wurtzite-structure AlN containing 8.33 at.% zinc and 8.33 at.% zirconium relative to total cations, (0001) growth plane, +2% biaxial strain, disorder represented by a single quasi-random Al$_{40}$Zn$_{4}$Zr$_{4}$N$_{48}$ supercell / r2SCAN+rVV10 / CN_eff(Al): 4.0 / average bond length l$_{av}$ of Al: 1.912 Å / CN_eff(Zn): 4.0 / average bond length l$_{av}$ of Zn: 2.059 Å / CN_eff(Zr): 4.1 / average bond length l$_{av}$ of Zr: 2.074 Å
clean NiAl(110) slab, Cl atom (bonded to B) of intact adsorbed BCl3, θ = 1.08 nm⁻² / RPBE ΔSCF on r2SCAN+rVV10 geometries (remark: its lab check passed, but had no case like this) / Cl 2p3/2 binding energy (referenced to the Fermi level, calibrated to one measured line): 198.85 eV
amorphous multicomponent oxide with In, Ga and Zn cations in a mole ratio of 4:1:1, O atom (neighbours In at 2.09 Å (which has 5 O), In at 2.18 Å (5 O), In at 2.27 Å (5 O), In at 2.41 Å (5 O); 2.61 Å from the defect) at an O vacancy (charge 0; the missing O was bonded to 2 In and 1 Ga; nearest metals In at 1.6 Å, In at 1.8 Å, Ga at 2.8 Å, In at 3.2 Å and In at 3.9 Å), spectrum broadened by 1 eV, photon energies calibrated using the experimental ZnO peak / r2SCAN with half a core hole (remark: such values missed their lab check; a learned potential made the glass; includes a lasting rearrangement of the glass) / photon energy at which the O K-edge absorption cross section first reaches 0.25 Mb: 531.28 eV / centroid energy of the O K-edge absorption spectrum between 528 and 548 eV: 538.13 eV / O K-edge XAS peak position (1st of 3 peaks): 533.3 eV / O K-edge photoabsorption peak location (no. 2 of 3): 535.4 eV / energy of the 3rd of 3 absorption maxima at the oxygen K edge: 545.0 eV
vacant O site near the interface of SiO$_{2}$ on Si$_{3}$N$_{4}$, d = 4.1 Å from interface 2 into a-SiO$_{2}$, local coordination 2 × Si / HISS (remark: one site in one model; a metastable level in HSE06; the same calculation in HSE06 missed its lab check) / E(+1/0) − E$_{V}$, with E$_{V}$ of amorphous Si$_{3}$N$_{4}$: 2.66 eV
layer of (001)-oriented m-HfO$_{2}$ with an amorphous SiO$_{2}$ underlayer, O atom (bonded to 1 Si at 1.67 Å and 2 Hf at 2.10 to 2.11 Å; 2.3 Å from the defect's centre; 0.3 Å into the monoclinic HfO2 from the interface) at an O vacancy (charge +1; spin moment 1 μB; 2.6 Å into the monoclinic HfO2 from the interface) in a stack / DFT-HSE06 (remark: one small model of the interface) / ground-state intrinsic atomic orbital charge q$_{IAO}$ of O: -0.83 e
La in place of Al at the 180° domain wall on (10-10) in wurtzite AlN, the zigzag inversion boundary IDB*, charge 0, one defect per 93 Å² of wall, wall moving held flat / PBEsol on r2SCAN+rVV10 geometries (remark: not checked against measurements) / activation energy for the domain wall to step through the defect (easier direction): 3.160 eV / E$_{a}$ for the wall step through the defect, harder direction: 3.224 eV / overall energy barrier for the domain wall to pass the defect, easier direction: 3.269 eV / overall energy barrier for the domain wall to pass the defect, harder direction: 3.309 eV / DW migration barrier, defect-free, same wall area: 2.868 eV
wurtzite-structure AlN containing 16.7 at.% magnesium and 16.7 at.% hafnium relative to total cations, (0001) growth plane, +1% biaxial strain, one quasi-random Al$_{32}$Mg$_{8}$Hf$_{8}$N$_{48}$ simulation cell, free of domain walls / r2SCAN+rVV10 (remark: not checked against measurements) / e33: 2.72 C/m² / e31: -0.66 C/m² / e15: -0.21 C/m² / effective piezoelectric stress coefficient e$_{31}$,f of a clamped film: -2.27 C/m²
amorphous InGaZnO$_{4}$ with 6.9 OH groups/nm², N atom (in C8H25N4Sn; bonded to H, 2 C and Sn; donating an H bond to O) of reacted Sn(NMe2)4 (turned into C8H25N4Sn (with H from the slab, on Ga and O)), θ = 0.86 nm⁻² / r2SCAN ΔSCF on r2SCAN+rVV10 geometries (remark: not checked against measurements; one small patch, and a learned potential made the glass; the surface is metastable, as it has a lower form; other products may be lower) / shift in N 1s binding energy from that of N bonded to 2 C and Sn in tetrakis(dimethylamido)tin(IV) vapour: 1.35 eV / N 1s core-level shift in the initial-state approximation, referenced to N bonded to 2 C and Sn in gaseous tetrakis(dimethylamino)tin: 2.18 eV / final-state (screening) part of the N 1s shift (relative to N bonded to 2 C and Sn in gaseous Sn(NMe2)4): -0.83 eV